Calculated properties

monoclinic silver lead selenide Ag2Pb2Se3 (C2/m) was studied in BLYP (remark: doubtful: it relaxed to a cell whose proportions differ from the given one's by over 8%), where its electron effective mass m* equals 0.17 m_e.
HfW3 (P4/mmm) was studied in r2SCAN meta-GGA, where its room-temperature resistivity equals 9 uOhm cm.
Within DFT (PBEsol), wurtz-stannite Ag2CdSiS4 (biaxially strained by +1.6% in the (010) plane) is found to have an E_strain of 2.771 meV/atom and a half-trace of the in-plane stress tensor (compression negative) of 1.308 GPa.
Ag2GeSeTe (P21/m) was studied in revM06, where its calculated minimum vertical band gap equals 2.183 eV.
Within MACE-MPA-0 (machine-learned potential), orthorhombic As1 In3 N2 (Cmc21) is found to have an average volume per atom of 19 Å³ per atom.
rhombohedral lutetium scandium gallium nitride LuSc3GaN5 (R3m) was studied in PBE0+SOC, where its calculated minimum vertical band gap equals 2.978 eV.
Within r²SCAN+D3(BJ)-ATM, orthorhombic potassium palladium sulfide K2PdS2 (Cmc21) is found to have a calculated electronic band gap of 1.4 eV.
rhombohedral Mg1 S1 Se1 Zn1 (R3m) (biaxially strained by -2.4% in the (10-10) plane) was studied in HSE06 hybrid DFT, where its calculated electronic band gap equals 3.0 eV.